Task: estimate the DFT (LDA) result for an atomically thin sheet of nickelous bromide (NiBr₂) [#166] (N = 2 layers).
Answer: ionization energy 5.97 eV

Task: estimate the DFT-PBEsol result for In₃AsSb₂ (010) [#44] (t_film = 6.8 Å).
Answer: calculated energy gap 0.24 eV

Q: What does DFT-PBEsol give for a neutral Ni vacancy in MnFeNi [P3m1] (27-atom cell) (remark: doubtful)?
A: The spin polarisation near the Fermi level is 0.27 %, the net spin magnetic moment per cell is 1.58 Bohr magnetons and the max. atomic spin moment ms is 0.805 Bohr magnetons.

Q: What does r²SCAN+D3(BJ) give for the V_Te× defect (site 5 of 6) in BiSb₃Te₆ [#1] (30-atom supercell)?
A: The average outward displacement of the defect's nearest neighbors is -0.195 angstrom and the maximum host-atom displacement is 0.594 angstrom.